{"compound": "Al(CH3CH(CH2)CH3)2F* → Al(CH3CH(CH2)CH3)F* + CH3CH(CH2)CH3* on the Al-terminated NiAl(100) surface", "method": "rev-vdW-DF2", "remark": "this method missed its lab check; the barrier may be far too high, as the top wasn't joined to the reactant; no saddle, as the path falls straight to the products", "energy of the proposed path's top above the adsorbed reactant [eV]": 0.26, "energy of the proposed path's top relative to the gas-phase reactant [eV]": -2.14}
{"compound": "Ir(cyclo[CCH2CH2CHCHCH2CH2CH])(MeCp)(a) → Ir(MeCp)(a) + cyclo[CCH2CH2CHCHCH2CH2CH](a) on the Ir(100) facet", "method": "rev-vdW-DF2", "remark": "this method missed its lab check; an adsorbate's ring lies on the surface, and has nearly left its metal; a much lower path may exist; no saddle, and the path may rise further", "energy of the proposed path's top above the adsorbed reactant [eV]": 1.09}
{"compound": "reaction HBr* → Br* + H* on Si/Ti-terminated C54-TiSi2(131) (axes a < b < c)", "method": "r2SCAN+rVV10//rev-vdW-DF2", "remark": "the same calculation in rev-vdW-DF2 missed its lab check; probably too high; no saddle, as the path falls straight to the products; the top lies below the separated reactants or products", "energy of the proposed path's top above the adsorbed reactant [eV]": -0.12, "energy of the proposed path's top relative to the gas-phase reactant [eV]": -0.85}
{"compound": "SiClI* → SiI* + Cl* on Si/Ti-terminated Ti5Si3(0001)", "method": "RPBE//rev-vdW-DF2", "remark": "the program warned about an electronic state; no saddle, and the path may rise further", "energy of the proposed path's top above the adsorbed reactant [eV]": 0.24}